DFT results

monoclinic Pd₂Ni₂SnGe (space group C2/m) was studied in SevenNet-0 (machine-learned potential), where its mean atomic volume equals 15 Å³/atom.
MgLaCuAsP (space group Cm) was studied in HSEsol, where its calculated minimum vertical band gap equals 1.710 eV.
tetragonal Ca₄SbS₂Cl (space group I4/mmm) was studied in r2SCAN, where its directionally averaged hole effective mass (harmonic mean) equals 0.454 m₀, its Voigt–Reuss–Hill shear modulus equals 31.63 GPa, its Young's modulus (Voigt–Reuss–Hill average) equals 77.35 GPa, its elastic tensor component C11 equals 109.2 GPa and its elastic tensor component C12 equals 18.31 GPa.
orthorhombic CrRu₅ (space group Cmmm) was studied in r2SCAN (remark: doubtful: it includes the strain energy of another functional's geometry), where its ΔHf equals 0.2 eV atom⁻¹.
Nb2AlN (space group P63/mmc) (+1.2% biaxial strain in the (10-10) plane) was studied in PBEsol+D3(BJ)-ATM, where its near-Fermi-level density of states (DOS, window half-width ≈ 0.2 eV) equals 0.284 states/eV per atom.
orthorhombic Mg₃Y₂Co₂ (space group Cmmm) was studied in PBEsol, where its mean atomic volume equals 21 Å³/atom.
Within r2SCAN, cubic Hf₂Zr₆ON (space group Fm3̄m) (+1% uniaxial strain along [110], other dimensions held) is found to have a near-Fermi-level density of states (DOS, window half-width ≈ 0.2 eV) of 0.781 states/eV per atom, a strain energy Es of 1.381 meV/atom and a longitudinal stress in uniaxial tension (+) or compression (−) of 2.406 GPa.
Within PET-OMat-S (machine-learned potential), tetragonal ZrIrZn₅ (space group P4/mmm) is found to have a lowest zone-center optical phonon frequency (negative if imaginary) of 59.28 cm-1.